Computed values

monoclinic Pd<sub>6</sub>Ba<sub>2</sub>SbTe in C2/m by DFT (r2SCAN) => interband ε<sub>2</sub> at 3 eV 9.3, interband ε<sub>2</sub> at 5 eV 4.6
tetragonal Pb<sub>2</sub>YLi in P4/mmm by DFT (r2SCAN) => interband ε<sub>2</sub> at 3 eV 11, interband ε<sub>2</sub> at 5 eV 9.0
La3IrGa3Ge2 in P-62m by DFT (r2SCAN) => interband ε<sub>2</sub> at 0.5 eV 6.9, interband ε<sub>2</sub> at 0.75 eV 13, interband ε<sub>2</sub> at 1 eV 16, interband ε<sub>2</sub> at 1.25 eV 25, interband ε<sub>2</sub> at 1.5 eV 27, interband ε<sub>2</sub> at 2 eV 23
orthorhombic Cu<sub>2</sub>La<sub>2</sub>Si<sub>3</sub> in Cmcm by DFT (r2SCAN) => interband ε<sub>2</sub> at 3 eV 15, interband ε<sub>2</sub> at 5 eV 9.8
monoclinic Pt<sub>4</sub>Ni<sub>2</sub>Mo<sub>3</sub> in C2/m by DFT (r2SCAN) => interband ε<sub>2</sub> at 0.5 eV 106, interband ε<sub>2</sub> at 0.75 eV 73, interband ε<sub>2</sub> at 1 eV 60, interband ε<sub>2</sub> at 1.25 eV 45, interband ε<sub>2</sub> at 1.5 eV 45, interband ε<sub>2</sub> at 2 eV 42
orthorhombic InRh<sub>6</sub>Hf<sub>5</sub> in Immm by DFT (r2SCAN) => interband ε<sub>2</sub> at 0.5 eV 92, interband ε<sub>2</sub> at 0.75 eV 43, interband ε<sub>2</sub> at 1 eV 26, interband ε<sub>2</sub> at 1.25 eV 20, interband ε<sub>2</sub> at 1.5 eV 16, interband ε<sub>2</sub> at 2 eV 14
trigonal Ga<sub>2</sub>MnTa<sub>3</sub>C<sub>2</sub> in P3m1 by DFT (r2SCAN) => interband ε<sub>2</sub> at 0.5 eV 42, interband ε<sub>2</sub> at 0.75 eV 36, interband ε<sub>2</sub> at 1 eV 32, interband ε<sub>2</sub> at 1.25 eV 27, interband ε<sub>2</sub> at 1.5 eV 23, interband ε<sub>2</sub> at 2 eV 20
ScRh3Si2 in Imma by DFT (r2SCAN) => interband ε<sub>2</sub> at 3 eV 14, interband ε<sub>2</sub> at 5 eV 7.8